Computed values

Ti(C6H6)/Ti5Si3(0001) with mixed Si/Ti termination by rev-vdW-DF2 (remark: the program warned about an electronic state) → smallest bond length between Ti of the adsorbate and Si of the surface 2.51 angstrom, shortest Ti-Ti bond length at the adsorbate/surface interface 2.59 angstrom, smallest bond length between C of the adsorbate and Ti of the surface 2.24 angstrom, maximum Ti–C bond distance in the adsorbate 2.67 angstrom, longest C-C bond length in the adsorbate 1.55 angstrom
Ti(CH2) adsorbed on Si/Ti-terminated C54-TiSi2(131) (axes a < b < c) by rev-vdW-DF2 → smallest bond length between Ti of the adsorbate and Si of the surface 2.39 angstrom, shortest Ti-Ti bond length at the adsorbate/surface interface 2.73 angstrom, smallest bond length between C of the adsorbate and Si of the surface 1.93 angstrom, smallest bond length between C of the adsorbate and Ti of the surface 2.36 angstrom, d_Ti–C of the adsorbed species 2.29 angstrom, maximum C–H bond distance in the adsorbate 1.14 angstrom